DFT results

amorphous SiO2 with 4.1 F per nm², etch step (*O)SiF3 + CH3F(g) → *OCH3 + SiF4(g) (CH3F breaking the last Si-O back bond; once the site has reacted with 1 HF), at the Si that starts bonded to F at 1.56, F at 1.57, F at 1.57 and O at 1.61 Å, whose 1.61 Å bond breaks, 1.45 nm² cell; HSE06-D3(BJ)//r2SCAN+rVV10 (remark: not checked against measurements; a better way to the gas may need less; one patch of a glass that a learned potential made; one site of one small amorphous model; the surface is metastable, as it has a lower form); energy required to desorb the volatile reaction product: 0.36 eV